First-principles data

Zn$_{2}$Rb$_{2}$SbAs (P$\bar{6}$m2) was studied in r2SCAN+rVV10, where its Rb-site V$_{zz}$ equals -3.89 ×10²¹ V/m², its η of the EFG at Rb equals 0.00, its size of the Rb NMR quadrupolar coupling C$_{Q}$ equals 12.6 MHz, its highest Rb NQR frequency equals 6.28 MHz, its Sb-site V$_{zz}$ equals -4.86 ×10²¹ V/m² and its η of the EFG at Sb equals 0.00.
Within r2SCAN meta-GGA, EuSbO$_{2}$Br (Cmcm) is found to have an opposite-spin valence band edge below the VBM of 2.91 eV and a width of the fully spin-polarized energy window above the CBM of 0.06 eV.